DFT results

RPBE//rev-vdW-DF2 gives RhCp adsorbed on Rh(211) (remark: the same calculation in rev-vdW-DF2 missed its lab check) a formation energy (against Rh(s), CH4(g) and H2(g)) of 5.44 eV.

ωB97M-V//ωB97X-D3(BJ) gives the gas-phase dissociative ionization e⁻ + GeH2(NMe2) → GeH2 + NMe2⁺ + 2 e⁻ (remark: not checked against measurements; a ground state's spin is unsure; the ion is taken intact, though it has a lower isomer) a thermochemical threshold energy at 0 K of 10.83 eV.

DFT-r2SCAN gives an O atom (bonded to 2 In, 1 Ga and 1 Zn; 3.14 Å from the defect) at an O vacancy (charge 0; the missing O was bonded to 2 In, 1 Ga and 1 Zn; nearest metals In at 2.0 Å, In at 2.1 Å, Ga at 2.4 Å, Zn at 2.4 Å and In at 3.2 Å) in amorphous InGaZnO4 (remark: such values missed their lab check; a learned potential made the glass) a quadrupole coupling C_Q of ¹⁷O of 2.72 MHz and a field-gradient asymmetry η of 0.50.

scalar-relativistic r2SCAN gives a neutral Ge atom interacting with a neutral La atom in vacuum (lowest electronic state found) a highest occupied orbital energy (1.3 Å apart) of -2.53 eV, a highest occupied orbital energy (1.4 Å apart) of -2.67 eV, a highest occupied orbital energy (1.5 Å apart) of -2.83 eV, a highest occupied orbital energy (1.6 Å apart) of -2.96 eV, a highest occupied orbital energy (1.8 Å apart) of -2.93 eV and a highest occupied orbital energy (2 Å apart) of -3.10 eV.

r2SCAN+rVV10 predicts that the reaction S(g) → S(surface) on initially bare RuAl(110), after adsorbing 16.0 S per nm² (1.00 nm² cell) (remark: this method missed its lab check; a rebuilt layer, which a real surface needn't reach; r2SCAN+rVV10's magnetism here may be an artefact) has a mean reaction energy (from zero up to this coverage) of -4.51 eV.

rev-vdW-DF2 predicts that tmeda adsorbed on Co/Si-terminated CoSi(100) (tmeda: tetramethylethylenediamine) (remark: this method missed its lab check) has an adsorption energy (negative if bound) of -2.02 eV and a formation energy (against CH4(g), NH3(g) and H2(g)) of 3.73 eV.

CCSD(T)//ωB97X-D3(BJ) gives the gas-phase DI channel e⁻ + MoFCl2 → 2e⁻ + MoCl2⁺ + F (remark: not checked against measurements) a thermochemical threshold energy at 0 K of 13.83 eV.

DFT-r2SCAN predicts that an In atom (bonded to 6 O at 2.08 to 2.53 Å) in amorphous In-Ga-Zn oxide (In:Ga:Zn = 3:1:1) (defect-free, quenched sample 4) (remark: such values missed their lab check, which had only other elements; a learned potential made the glass) has a quadrupole coupling C_Q of ¹¹⁵In of -270 MHz and a field-gradient asymmetry η of 0.45.